Formula & Space group & System & Theory & Remark & Result & experiment \\
\hline
HfTiPd6Zn4 & I4/mmm & - & DFT-HSE06 & - & heat of formation -0.7 eV/atom & - \\
zirconium(IV) sulfide & I4/m, no. 87 & - & DFT-HSE06 & - & theoretical bandgap 2.0 eV & ZrS2 (phase not stated): band gap = 1.68 eV (single crystal, 298 K, indirect, E perpendicular to c, optical transmission) \\
AlAu$_{2}$Zn & P4/mmm, no. 123 & - & DFT-PBEsol & - & bulk modulus 139 GPa & - \\
AlMo$_{6}$Sn & Pm$\bar{3}$, no. 200 & - & PET-OMAD-S (machine-learned potential) & - & bulk modulus 226 GPa & - \\
GaIO$_{6}$Sn & P312, no. 149 & - & BLYP & - & theoretical smallest direct gap 0.991 eV & - \\
As$_{4}$Pb$_{3}$ & P$\bar{4}$3m, no. 215 & - & DFT-r2SCAN & - & D(E) averaged from about 0.2 eV below to about 0.2 eV above E$_{F}$ 0.109 states/eV per atom & - \\
CdPbO3 & R-3 & - & DFT-r2SCAN & doubtful: the gap is so narrow that the bands may be inverted & effective mass of electrons 0.12 m₀ & - \\
S$_{2}$SnZn & P6$_{3}$mc, no. 186 & - & DFT-r2SCAN & - & effective mass of electrons 0.36 m₀ & - \\
CuHfPdPt & Pmmm, no. 47 & - & DFT-HSE06 & - & theoretical bandgap 0.0 eV & - \\
Al$_{4}$CuW & I4/mmm, no. 139 & - & DFT (LDA) & without LO-TO splitting & highest-frequency Γ mode without LO–TO splitting 420 cm⁻¹ & - \\
CGe$_{7}$ & Amm2, no. 38 & -0.8% (001) biaxial strain & DFT-r2SCAN & - & atomic volume 20 Å³ per atom & - \\
ordered Ge$_{0.75}$Si$_{0.25}$ & R3m, no. 160 & - & DFT-HSE06 & - & theoretical smallest direct gap 1.118 eV & - \\
Rb2CrF5 & P4/mmm & +4.5% biaxial strain in the (001) plane & rMGGAC & - & largest local magnetic moment (spin contribution) 2.847 μB & - \\
NbWGe & P-62m & - & revTPSS & doubtful: it includes the strain energy of another functional's geometry & heat of formation -0.3 eV/atom & - \\
Ru2Ni & C2/c & - & DFT-PBEsol & - & bulk modulus 311 GPa & - \\
TaRuNiCu & Pmmm & -2.4% biaxial strain in the (001) plane & PET-OMat-S (machine-learned potential) & - & atomic volume 13 Å³ per atom & - \\